compound & symmetry & system & theory & remark & result \\
\hline
(100)-oriented tetragonal MoW3 surface & I4/mmm, #139 & d_slab = 4.5 Å & r2SCAN & doubtful & near-Fermi-level density of states (DOS, window half-width ≈ 0.2 eV) 0.830 states/eV per atom \\
(11-20)-oriented rhombohedral NbTaTi2C3 surface & R3m, #160 & d_slab = 6.2 Å & BLYP & - & near-Fermi-level density of states (DOS, window half-width ≈ 0.2 eV) 0.663 states/eV per atom \\
(100)-oriented orthorhombic Ga2Pd2Ba3 surface & Immm, #71 & d_slab = 8.7 Å & vdW-DF-cx & - & near-Fermi-level density of states (DOS, window half-width ≈ 0.2 eV) 0.693 states/eV per atom \\
(0001)-oriented hcp Co surface & P63/mmc, #194 & d_slab = 9.9 Å & r2SCAN & - & near-Fermi-level density of states (DOS, window half-width ≈ 0.2 eV) 0.816 states/eV per atom; spin polarization near the Fermi level -68.38 %; maximum site-projected spin moment 1.975 Bohr magnetons; element-resolved orbital moment for the most magnetic element 0.085 Bohr magnetons \\
(001)-oriented NaCl-type ThC surface & - & d_slab = 13.2 Å & r2SCAN & - & near-Fermi-level density of states (DOS, window half-width ≈ 0.2 eV) 0.296 states/eV per atom \\
(10-11)-oriented rhombohedral Mo3N2 surface & R-3c, #167 & d_slab = 4.2 Å & HSE03 & - & near-Fermi-level density of states (DOS, window half-width ≈ 0.2 eV) 0.412 states/eV per atom \\
(11-20)-oriented hexagonal AlGaTa4C2 surface & P-6m2, #187 & d_slab = 6.2 Å & HSE06 & - & near-Fermi-level density of states (DOS, window half-width ≈ 0.2 eV) 0.389 states/eV per atom \\
HfNiAl & P-62m & - & r2SCAN & - & near-Fermi-level density of states (DOS, window half-width ≈ 0.2 eV) 0.364 states/eV per atom \\
(001)-oriented monoclinic Pd5Fe2 surface & C2/c, #15 & d_slab = 3.5 Å & HSE06 & - & near-Fermi-level density of states (DOS, window half-width ≈ 0.2 eV) 0.276 states/eV per atom \\
(100)-oriented orthorhombic AlIn2Sb3 surface & Pmmn, #59 & d_slab = 10.0 Å & SOGGA & - & near-Fermi-level density of states (DOS, window half-width ≈ 0.2 eV) 0.355 states/eV per atom \\
In4AuRh & - & thin film exposing the (101) face, t_film ≈ 7 Å, surface ∥ parent {111}_cubic, outermost In → Tl & r2SCAN & doubtful & near-Fermi-level density of states (DOS, window half-width ≈ 0.2 eV) 0.514 states/eV per atom \\
orthorhombic W2Ta3C5 & Immm, #71 & - & BEEF-vdW & - & near-Fermi-level density of states (DOS, window half-width ≈ 0.2 eV) 0.375 states/eV per atom \\